First-principles data

r2SCAN+rVV10 gives Ti(OiPr)4 adsorbed on bare GaAs(110) (non-dissociative adsorption, θ = 0.55 nm⁻²) a shortest bond from adsorbate Ti to surface As of 2.84 Å, a shortest bond from adsorbate O to surface Ga of 2.05 Å, a largest change in Ti-O bond length on adsorption of 0.145 Å and a largest change in C-O bond length on adsorption of 0.057 Å. r2SCAN+rVV10 gives Ti(NMe2)4 adsorbed on bare In0.5Ga0.5As(110) (non-dissociative adsorption, θ = 0.51 nm⁻²) (remark: the alloy is an ordered stand-in) a shortest bond from adsorbate Ti to surface As of 2.85 Å, a shortest bond from adsorbate N to surface In of 2.33 Å, a shortest bond from adsorbate N to surface Ga of 2.08 Å, a largest change in Ti-N bond length on adsorption of 0.262 Å and a largest change in C-N bond length on adsorption of 0.028 Å.